Calculations on HfO₆TiW in P1, triclinic with MS-B86bl (remark: doubtful: it includes the strain energy of another functional's geometry) yield an energy of mixing from WTi2O6 and WHf2O6 in the C2 structure of 13.82 meV/atom.